First-principles data

Bi2Te3 (bismuth telluride), atomically thin sheet, +1% biaxial strain in its plane
functional: DFT-PBE
theoretical direct band gap: 1.170 eV

calcite CaCO3 (space group R-3c), -0.8% biaxial strain in the (0001) plane
functional: HSE06@PBE
theoretical direct band gap: 7.378 eV